First-principles data

* In-Ga-Zn oxide (amorphous, 3:1:2 metal atomic ratio), O atom (bonded to 3 In and 1 Zn; 3.23 Å from the defect) at an O vacancy holding one H (charge -1; as H on metal; the missing O was bonded to 3 In; nearest metals In at 1.5 Å, In at 2.2 Å, Ga at 2.5 Å, In at 2.7 Å and In at 3.5 Å): DFT (r2SCAN) (remark: not checked against measurements; a learned potential made the glass; it may ionize in a larger cell; metals trap two of the electrons, and in HSE06 such forms are almost never as stable as charge +1; includes a lasting rearrangement of the glass; without the cell's charged background, about 0.2 eV higher per unit of positive charge; with the core hole its sign may differ) O 1s BE shift (initial state only) vs. mean O BE of the defect-free film 0.09 eV, change in the atom's initial-state O 1s binding energy on introducing the defect 0.32 eV
* amorphous InGaZnO$_{4}$ generated with a cooling rate of 270 K/ps, O atom (neighbours Ga at 2.01 Å (which has 5 O), In at 2.11 Å (5 O), In at 2.17 Å (6 O); 2.05 Å from the defect) at an O vacancy (charge +2; the missing O was bonded to 3 In and 1 Ga; nearest metals In at 2.0 Å, In at 2.2 Å, Ga at 2.8 Å, In at 2.8 Å and In at 3.5 Å): DFT (r2SCAN) (remark: not checked against measurements; a learned potential made the glass; the structure isn't a minimum in HSE06; includes a lasting rearrangement of the glass; without the cell's charged background, about 0.2 eV higher per unit of positive charge; with the core hole its sign may differ) O 1s BE shift (initial state only) vs. mean O BE of the defect-free film -0.02 eV, change in the atom's initial-state O 1s binding energy on introducing the defect 0.73 eV
* In-Ga-Zn oxide (amorphous, 2:1:1 metal atomic ratio), O atom (bonded to 3 In and 1 Zn; 2.41 Å from the defect) at an O vacancy holding one H (charge -1; as H on metal; the missing O was bonded to 3 In and 1 Zn; nearest metals Zn at 1.8 Å, In at 2.2 Å, In at 2.7 Å, In at 2.8 Å and In at 3.4 Å): DFT (r2SCAN) (remark: not checked against measurements; a learned potential made the glass; it may ionize in a larger cell; metals trap two of the electrons, and in HSE06 such forms are almost never as stable as charge +1; without the cell's charged background, about 0.2 eV higher per unit of positive charge; with the core hole its sign may differ) O 1s BE shift (initial state only) vs. mean O BE of the defect-free film 0.81 eV, change in the atom's initial-state O 1s binding energy on introducing the defect 0.54 eV
* amorphous indium-gallium oxide (3:1 In:Ga), O atom (bonded to 2 In and 1 Ga; to 2 In and 2 Ga without the defect; 3.25 Å from the defect) at an O vacancy holding two H (charge +2; as one H on metal and a hydroxyl; the missing O was bonded to 1 In and 2 Ga; nearest metals Ga at 1.7 Å, Ga at 2.2 Å, In at 2.4 Å, In at 3.2 Å and Ga at 3.4 Å): DFT (r2SCAN) (remark: not checked against measurements; a learned potential made the glass; includes a lasting rearrangement of the glass; without the cell's charged background, about 0.2 eV higher per unit of positive charge; with the core hole its sign may differ) O 1s BE shift (initial state only) vs. mean O BE of the defect-free film 0.30 eV, change in the atom's initial-state O 1s binding energy on introducing the defect -0.10 eV
* amorphous In-Ga-Zn oxide (In:Ga:Zn = 1:4:1), O atom (bonded to 1 In and 2 Ga; 2.95 Å from the defect) at interstitial H (charge -1; as H on metal; nearest metals Ga at 1.6 Å, Ga at 2.9 Å, Ga at 3.1 Å, In at 3.2 Å and In at 3.2 Å): DFT (r2SCAN) (remark: not checked against measurements; a learned potential made the glass; usually not the lowest form at this charge; includes a lasting rearrangement of the glass; without the cell's charged background, about 0.2 eV higher per unit of positive charge; with the core hole its sign may differ) O 1s BE shift (initial state only) vs. mean O BE of the defect-free film 0.48 eV, change in the atom's initial-state O 1s binding energy on introducing the defect 0.00 eV
* amorphous indium-zinc oxide (1:3 In:Zn), O atom (bonded to 3 In and 1 Zn; to 3 In and 2 Zn without the defect; 3.04 Å from the defect) at interstitial H (charge +1; as a hydroxyl; nearest metals Zn at 2.4 Å, Zn at 2.4 Å, Zn at 2.5 Å, Zn at 2.9 Å and Zn at 2.9 Å): DFT (r2SCAN) (remark: not checked against measurements; a learned potential made the glass; without the cell's charged background, about 0.2 eV higher per unit of positive charge; with the core hole its sign may differ) O 1s BE shift (initial state only) vs. mean O BE of the defect-free film -0.30 eV, change in the atom's initial-state O 1s binding energy on introducing the defect -0.24 eV
* amorphous In2O3, O atom (bonded to 3 In; 3.22 Å from the defect) at interstitial H (charge -1; as a hydroxyl; nearest metals In at 2.7 Å, In at 2.8 Å, In at 2.9 Å, In at 3.0 Å and In at 3.1 Å): DFT (r2SCAN) (remark: not checked against measurements; a learned potential made the glass; it may ionize in a larger cell; metals trap two of the electrons, and in HSE06 such forms are almost never as stable as charge +1; without the cell's charged background, about 0.2 eV higher per unit of positive charge; with the core hole its sign may differ) O 1s BE shift (initial state only) vs. mean O BE of the defect-free film -0.22 eV, change in the atom's initial-state O 1s binding energy on introducing the defect -0.08 eV
* In-Ga-Zn oxide (amorphous, 2:3:1 metal atomic ratio), O atom (bonded to 2 Ga and 1 Zn; 2.98 Å from the defect) at an O vacancy holding two H (charge 0; as two H on metals; the missing O was bonded to 1 In and 2 Ga; nearest metals Ga at 1.8 Å, In at 2.1 Å, Ga at 2.5 Å, Zn at 3.3 Å and Ga at 3.4 Å): DFT (r2SCAN) (remark: not checked against measurements; a learned potential made the glass; with the core hole its sign may differ) O 1s BE shift (initial state only) vs. mean O BE of the defect-free film -0.38 eV, change in the atom's initial-state O 1s binding energy on introducing the defect -0.03 eV
* amorphous indium-zinc oxide (5:1 In:Zn), O atom (bonded to 3 In and 1 Zn; 2.93 Å from the defect) at an O vacancy holding one H (charge +1; as H on metal; the missing O was bonded to 3 In; nearest metals In at 2.1 Å, In at 2.3 Å, In at 2.5 Å, In at 3.1 Å and In at 3.2 Å): DFT (r2SCAN) (remark: not checked against measurements; a learned potential made the glass; without the cell's charged background, about 0.2 eV higher per unit of positive charge; with the core hole its sign may differ) O 1s BE shift (initial state only) vs. mean O BE of the defect-free film 0.05 eV, change in the atom's initial-state O 1s binding energy on introducing the defect 0.11 eV
* In-Ga-Zn oxide (amorphous, 2:1:2 metal atomic ratio), O atom (bonded to 2 In and 1 Ga; 2.68 Å from the defect) at an O vacancy holding one H (charge -1; as H on metal; the missing O was bonded to 3 In and 1 Ga; nearest metals Ga at 1.6 Å, In at 2.2 Å, In at 2.4 Å, In at 2.5 Å and Ga at 3.4 Å): DFT (r2SCAN) (remark: not checked against measurements; a learned potential made the glass; the structure isn't a minimum in HSE06; it may ionize in a larger cell; metals trap two of the electrons, and in HSE06 such forms are almost never as stable as charge +1; without the cell's charged background, about 0.2 eV higher per unit of positive charge; with the core hole its sign may differ) O 1s BE shift (initial state only) vs. mean O BE of the defect-free film -0.52 eV, change in the atom's initial-state O 1s binding energy on introducing the defect -0.01 eV
* amorphous In-Ga-Zn oxide (In:Ga:Zn = 1:3:6), O atom (bonded to 1 In and 3 Zn; 3.09 Å from the defect) at an O vacancy holding one H (charge +1; as H on metal; the missing O was bonded to 1 Ga and 3 Zn; nearest metals Zn at 1.7 Å, Zn at 1.9 Å, Zn at 2.2 Å, Ga at 2.9 Å and Zn at 2.9 Å): DFT (r2SCAN) (remark: not checked against measurements; a learned potential made the glass; without the cell's charged background, about 0.2 eV higher per unit of positive charge; with the core hole its sign may differ) O 1s BE shift (initial state only) vs. mean O BE of the defect-free film -0.10 eV, change in the atom's initial-state O 1s binding energy on introducing the defect -0.29 eV
* amorphous indium-gallium oxide (1:1 In:Ga), O atom (bonded to 2 In and 2 Ga; 2.51 Å from the defect) at an O vacancy holding one H (charge -1; as H on metal; the missing O was bonded to 3 In and 1 Ga; nearest metals In at 2.0 Å, Ga at 2.1 Å, In at 2.2 Å, In at 2.4 Å and Ga at 3.2 Å): DFT (r2SCAN) (remark: not checked against measurements; a learned potential made the glass; it may ionize in a larger cell; metals trap two of the electrons, and in HSE06 such forms are almost never as stable as charge +1; without the cell's charged background, about 0.2 eV higher per unit of positive charge; with the core hole its sign may differ) O 1s BE shift (initial state only) vs. mean O BE of the defect-free film 0.49 eV, change in the atom's initial-state O 1s binding energy on introducing the defect -0.14 eV